DFT results

Calculations on Na₂AgAuF₈ in Fmmm with DFT-PBEsol yield a transverse speed of sound in a polycrystal of 1.852 km/s and an elastic Debye temperature of 256.2 K.
With DFT-PBEsol, we obtain for W₂IrPt in Cmmm a transverse speed of sound in a polycrystal of 3.027 km/s and an elastic Debye temperature of 407.4 K.